compound  system  theory  remark  mean E_seg per solute atom (vs. most stable site in bulk TiSi₂, negative = bound) [eV]
O at the asymmetric 82° grain boundary (-1 3 -2)/(-1 0 1) in C54 TiSi2  lowest arrangement found, 4.97 solute atoms per nm², with a the shortest axis and c the longest  RPBE  not checked against measurements; the solute changed the boundary's structure; a lower structure may exist  -1.93